At the GGA-PBEsol level, Cd₂HfTiO₆ (R3) (+1.5% uniaxial strain along [0001]) shows a volume per atom of 12 Å^3/atom. According to r²SCAN, W₂Cr₃N₅ (P6̄m2) has a crystallographic density Dx of 10.89 g/cm^3, a mean nearest-neighbour (NN) spacing of 2.083 Å, a cell parameter a of 2.791 Å, a c of 13.41 Å and a mean distance d_avg of the 6 nearest atoms from the Cr site of 2.077 Å. According to r²SCAN, Si5Ge6C (P3m1) (-0.75% uniaxial strain along [0001]) has a strain energy Es of 0.727 meV atom⁻¹ and an axial stress under uniaxial loading (tensile positive) of -1.458 GPa. According to r²SCAN+D3(BJ), YIrAgAl5 (C2/m) (-2% uniaxial strain along [010]) has a mean density of states in a window of roughly ±0.4 eV centred on EF of 0.308 states/eV per atom, a strain energy Es of 3.024 meV atom⁻¹ and an axial stress under uniaxial loading (tensile positive) of -2.862 GPa. At the r²SCAN level, Sr₂SnH₈ (C2/m) shows a volume per atom of 15 Å^3/atom. At the EAM (force field) level, Fe₂PtCu₈ (C2/m) shows a lowest ω_opt(Γ) (< 0 if imaginary) of 89.52 cm-1. According to SevenNet-0 (machine-learned potential), Co₂NiMoO₆ (R3) has a volume per atom of 11 Å^3/atom. According to GGA-PBEsol, MgMnCu₄Zn₂ (P4/mmm) (-3% biaxial strain in the (100) plane) has a magnetization M of 0.0 μ_B/atom. According to GGA-PBEsol, ordered SnS₀.₂Te₀.₈ (Imm2) has a volume per atom of 30 Å^3/atom. At the optB88-vdW level, NbMo (Pm3̄m) (-3% uniaxial strain along [110]) shows a volume per atom of 17 Å^3/atom. At the r²SCAN level, RaPtCl₆ (R3̄m) (remark: doubtful) shows a conduction-band effective mass of 0.63 mₑ. According to r²SCAN, Sb6GaP4As3 (R3m) (on the lattice of In6GaP4As3) has a mean nearest-neighbour (NN) spacing of 2.662 Å and a mean distance d_avg of the 4 nearest atoms from the Sb site of 2.733 Å.